GFN1-xTB (tight binding) gives GeSi3C3Sn in R3m, rhombohedral (+1% uniaxial strain along [1-100], other dimensions held) a density of states within about 0.2 eV of the Fermi level of 0.111 states/eV per atom.
PBEsol gives ZnB4Ge in Pmmm a density of states within about 0.2 eV of the Fermi level of 0.216 states/eV per atom.
SCAN gives Pb5C3Ge2 in P3m1, trigonal (at 3 GPa) a density of states within about 0.2 eV of the Fermi level of 0.210 states/eV per atom.
rev-vdW-DF2 predicts that Cu2SeI2 in Pmmm, orthorhombic has a density of states within about 0.2 eV of the Fermi level of 1.007 states/eV per atom.
RPBE predicts that TaRu3N4 in P-3m1 (on the lattice of TaMo3N4) has a density of states within about 0.2 eV of the Fermi level of 0.863 states/eV per atom.
PBE gives Si2CGe in Cm, monoclinic (+2% biaxial strain in the (010) plane) (remark: doubtful: the k-mesh, or the interpolation on it, may be too coarse) a density of states within about 0.2 eV of the Fermi level of 0.161 states/eV per atom.
PBE predicts that AgAl in R-3m, rhombohedral has a density of states within about 0.2 eV of the Fermi level of 0.322 states/eV per atom and a mean Fermi velocity of 10.04 10⁵ m/s.
LDA gives RhPt in R-3m a density of states within about 0.2 eV of the Fermi level of 1.677 states/eV per atom and a mean Fermi velocity of 4.370 10⁵ m/s.
PBE gives CoAl in R-3m, rhombohedral (+1.5% uniaxial strain along [11-20], other dimensions held) a density of states within about 0.2 eV of the Fermi level of 0.860 states/eV per atom, a mean Fermi velocity of 3.534 10⁵ m/s, a spin polarisation near the Fermi level of -33.24 % and a largest spin moment on one atom of 0.705 μB.
PBEsol gives Ba2HfRuO6 in P4/mmm, tetragonal (-0.8% biaxial strain in the (001) plane) (remark: not the ground state) a density of states within about 0.2 eV of the Fermi level of 0.377 states/eV per atom, a spin polarisation near the Fermi level of 12.02 % and a largest spin moment on one atom of 0.891 μB.
revTPSS predicts that Si5C in I-4m2, tetragonal (-2% uniaxial strain along [001]) has a density of states within about 0.2 eV of the Fermi level of 0.052 states/eV per atom.
r2SCAN gives TaNb2N3 in Amm2, orthorhombic (remark: doubtful) a density of states within about 0.2 eV of the Fermi level of 0.054 states/eV per atom.
MS2 gives IrCoAl2 in I4/mmm a density of states within about 0.2 eV of the Fermi level of 0.333 states/eV per atom.
PBE gives Ti2CdN2 in P4mm, tetragonal a density of states within about 0.2 eV of the Fermi level of 0.518 states/eV per atom.
LDA+SOC predicts that Ge2SbGaTe5 in P3m1, trigonal (+0.75% biaxial strain in the (0001) plane) has a density of states within about 0.2 eV of the Fermi level of 0.317 states/eV per atom.
r2SCAN+D3(BJ) gives CuTe in Fm-3m, cubic a density of states within about 0.2 eV of the Fermi level of 0.472 states/eV per atom, a mean Fermi velocity of 9.747 10⁵ m/s, a shear modulus (Hill average) of 27.74 GPa, a Young's modulus (Hill average) of 75.05 GPa, a Poisson's ratio (Hill average) of 0.353 and a longitudinal speed of sound in a polycrystal of 3.909 km/s.